{"compound": "Zr4Ni4LiAg", "space_group": "P4/m, tetragonal", "method": "r2SCAN+rVV10", "remark": "doubtful: it includes the strain energy of another functional's geometry", "excess enthalpy over a mechanical mixture of P4/mbm Zr2Ni2Ag and P4/mbm Zr2Ni2Li [meV/atom]": -4.488}